{"formula": "galena (PbS)", "sg": "Fm-3m", "case": "+2.4% uniaxial strain along [001]", "xc": "PW91", "direction-averaged hole mass mh (harmonic mean) [m₀]": 0.146, "measured": "unstrained PbS (Fm-3m): hole mass = 0.1 m_e (approximate)"}
{"formula": "PbHg₂S₂Se", "sg": "P3m1", "xc": "PET-MAD-S 1.6 (machine-learned potential)", "formation energy from the elements [eV/atom]": -0.30}
{"formula": "TiYSc2O6", "sg": "P4/mmm", "xc": "GGA-PBEsol", "density of states within about 0.2 eV of the Fermi energy [states/eV per atom]": 0.397, "spin polarization around the Fermi energy [%]": 100, "max. atomic spin moment ms [μB]": 1.089}
{"formula": "ordered H₂Mg₀.₅Cd₀.₅O₂", "case": "2D form, under an in-plane biaxial strain of +4%", "xc": "DFT-LDA", "E_vac − E_VBM [eV]": 4.59}